{"compound": "rhombohedral In2CuNa2", "space_group": "R-3m", "method": "DFT-r2SCAN", "incompressibility [GPa]": 32}
{"compound": "monoclinic NiHf4Ge4", "space_group": "C2/m", "method": "DFT-r2SCAN", "incompressibility [GPa]": 151}
{"compound": "cubic AlRuCoTi", "space_group": "F-43m", "method": "DFT-r2SCAN", "incompressibility [GPa]": 216}
{"compound": "monoclinic tricalcium aluminate", "space_group": "P21", "method": "DFT-r2SCAN", "incompressibility [GPa]": 83}
{"compound": "orthorhombic Pt24CuCa7O48", "space_group": "Cmmm", "method": "DFT-r2SCAN", "incompressibility [GPa]": 209}
{"compound": "orthorhombic Zr3MgO", "space_group": "Cmcm", "method": "DFT-PBEsol", "incompressibility [GPa]": 109}
{"compound": "Zn2SeS", "space_group": "P-4m2", "method": "r2SCAN+rVV10", "incompressibility [GPa]": 74}
{"compound": "triclinic LiMnO5P", "space_group": "P-1", "method": "r2SCAN+U", "incompressibility [GPa]": 119}
{"compound": "orthorhombic Ag7Ir3", "space_group": "Cmmm", "method": "DFT-r2SCAN", "incompressibility [GPa]": 136}
{"compound": "rhombohedral Al6MnTa6", "space_group": "R-3m", "method": "DFT-r2SCAN", "incompressibility [GPa]": 173}
{"compound": "orthorhombic InAg3Mg2La3", "space_group": "Amm2", "method": "DFT-r2SCAN", "incompressibility [GPa]": 51}
{"compound": "monoclinic Pd5CuSe8", "space_group": "C2/m", "method": "DFT-r2SCAN", "incompressibility [GPa]": 78}
{"compound": "tetragonal Y2BaO2", "space_group": "I4/mmm", "method": "r2SCAN+rVV10", "incompressibility [GPa]": 36}
{"compound": "GaOF", "space_group": "Pnma", "method": "DFT-r2SCAN", "incompressibility [GPa]": 130}
{"compound": "tetragonal Sn4NaSe5", "space_group": "I4/m", "method": "r2SCAN+rVV10", "incompressibility [GPa]": 51}
{"compound": "orthorhombic NdAsTe", "space_group": "Pnma", "method": "r2SCAN+rVV10", "incompressibility [GPa]": 68}
{"compound": "orthorhombic Zn6Ba5", "space_group": "Cmmm", "method": "DFT-r2SCAN", "incompressibility [GPa]": 22}
{"compound": "monoclinic tin selenohypodiphosphate", "space_group": "Pc", "method": "r2SCAN+rVV10", "incompressibility [GPa]": 22}
{"compound": "rhombohedral BePdSr2", "space_group": "R3m", "method": "r2SCAN+rVV10", "incompressibility [GPa]": 26}
{"compound": "tetragonal Zn2TiGe", "space_group": "P4/mmm", "method": "DFT-PBEsol", "incompressibility [GPa]": 119}
{"compound": "CaTh(AsO4)2", "space_group": "I-4m2", "method": "DFT-r2SCAN", "incompressibility [GPa]": 125}
{"compound": "tetragonal HfBaN2", "space_group": "P4/nmm", "method": "DFT-r2SCAN", "incompressibility [GPa]": 112}
{"compound": "Li8NbO6", "space_group": "P-1", "method": "r2SCAN+rVV10", "incompressibility [GPa]": 107}
{"compound": "Zn3CrN4", "space_group": "Pmn21", "method": "DFT-r2SCAN", "incompressibility [GPa]": 169}